First-principles data

* Zr3AlC in Cmcm, (023) surface: r2SCAN specific surface energy 2.0 J/m2
* Ti2VO5 in C2/c, (11-2) surface: r²SCAN+U specific surface energy 1.4 J/m2
* Y2CuGe3(113) in Fmmm: r²SCAN+rVV10 specific surface energy 1.3 J/m2
* Cu2HgSiTe3S(110) in Cm: r²SCAN+rVV10 specific surface energy 0.5 J/m2
* Mg2Sn2AsP3 in C2, (001) surface: r²SCAN+rVV10 specific surface energy 0.9 J/m2
* CsIn3O5 in Pnma, (100) surface: r2SCAN specific surface energy 0.8 J/m2
* HfGe in Cmcm, (010) surface: r2SCAN specific surface energy 1.1 J/m2
* La5SbTe4(100) in I4/m: r²SCAN+rVV10 specific surface energy 0.8 J/m2
* Sn2Nb2O7(001) in C2/m: r2SCAN specific surface energy 0.2 J/m2
* Hf3Al3N(111) in Fd-3m: r2SCAN specific surface energy 1.8 J/m2
* Y2HgTe(010) in Cmcm: r2SCAN specific surface energy 0.3 J/m2
* RbHoBr4(100) in C2/c: r²SCAN+rVV10 specific surface energy 0.1 J/m2
* LaYO2(O2) in Cm, (11-1) surface plane: r2SCAN specific surface energy 0.8 J/m2
* fluoborite (Mg3(BO3)F3), (10-10) surface plane: r2SCAN specific surface energy 0.9 J/m2
* AlSiP3 in Pnma, (100) surface: r2SCAN specific surface energy 0.9 J/m2
* zinc silicate-III(310) in Pnma: r²SCAN+rVV10 specific surface energy 1.1 J/m2
* Fe4AlGe(11-20) in P3m1: r2SCAN specific surface energy 1.5 J/m2
* MgGaAl(112) in Pnma: r2SCAN specific surface energy 0.8 J/m2
* calcium ferrite (CaFe2O4), (302) surface plane: r2SCAN specific surface energy 1.3 J/m2
* LiSc3Rh4(11-23) in R-3m: r2SCAN specific surface energy 1.9 J/m2
* GeSb3Se6(10-11) in R3: r²SCAN+rVV10 specific surface energy 0.3 J/m2
* Ti3CO2 in Fddd, (103) surface: r2SCAN specific surface energy 1.5 J/m2
* CdSbSe2Cl(001) in Pnma: r²SCAN+rVV10 specific surface energy 0.3 J/m2
* La4Ga6O15 in Ima2, (011) surface: r2SCAN specific surface energy 1.2 J/m2